Computed values

C$_{32}$H$_{32}$N$_{2}$O$_{4}$Zn (C2)
functional: r2SCAN+rVV10
cell volume per atom: 9.1 Å^3/atom

sodium zinc orthosilicate (Pna2$_{1}$)
functional: hybrid DFT (HSE06)
computed E$_{g}$: 5.07 eV

NH$_{4}$MnAs$_{3}$S$_{6}$ (R3)
functional: DFT (r2SCAN)
elastic stiffness constant C$_{11}$: 56.7 GPa
elastic stiffness constant C$_{12}$: 18.4 GPa
elastic stiffness constant C$_{13}$: 8.9 GPa
elastic stiffness constant C$_{33}$: 26.5 GPa
elastic stiffness constant C$_{44}$: 7.9 GPa
elastic stiffness constant C$_{14}$: 1.8 GPa

C$_{7}$H$_{7}$CuNO$_{6}$ (C2/c)
functional: r2SCAN+rVV10
elastic stiffness constant C$_{44}$: 12.2 GPa
elastic stiffness constant C$_{55}$: 6.6 GPa
elastic stiffness constant C$_{66}$: 39.2 GPa
elastic stiffness constant C$_{15}$: -0.5 GPa
elastic stiffness constant C$_{25}$: 0.8 GPa
elastic stiffness constant C$_{35}$: 1.1 GPa

Sc$_{3}$Pt$_{2}$Ga$_{3}$ (P$\bar{6}$2m)
functional: DFT (r2SCAN)
shear modulus G: 42.6 GPa
Young's modulus E: 113 GPa
Poisson's ratio (μ): 0.33
ρ: 8.38 g/cm3
inverse volume compressibility: 108 GPa
elastic anisotropy (universal index): 0.95

B$_{2}$SO$_{6}$ (Ibam)
functional: DFT (r2SCAN)
average Bader charge of B: 2.46 e
average Bader charge of S: 4.12 e
average Bader charge of O: -1.51 e

Sc$_{4}$C$_{2}$O (R$\bar{3}$m)
functional: DFT (r2SCAN)
Sc 3d electron count per atom (filled states): 1.7
occupied Sc 3d band center relative to the Fermi level: -2.73 eV
C 2p electron count per atom (filled states): 3.5
occupied C 2p band center relative to the Fermi level: -2.36 eV
O 2p electron count per atom (filled states): 5.0
occupied O 2p band center relative to the Fermi level: -5.78 eV

TlAgScCl6 (C2)
functional: hybrid DFT (HSE06)
computed E$_{g}$: 1.11 eV

FeCrF5 (P-1)
functional: r2SCAN+U
effective mass of holes in the [110] direction: 6.0 m0

lithium cadmium borate (P$\bar{6}$)
functional: DFT (r2SCAN)
energy separation between the two highest valence bands: 0.41 eV

PbFe$_{2}$Cl$_{6}$ (C2/c)
functional: r2SCAN+U+rVV10
barycentre of the filled part of the Cl 3p band referenced to the valence band edge E$_{v}$: -2.59 eV

CaYGa$_{4}$ (I$\bar{4}$m2)
functional: DFT (r2SCAN)
cell volume per atom: 21.6 Å^3/atom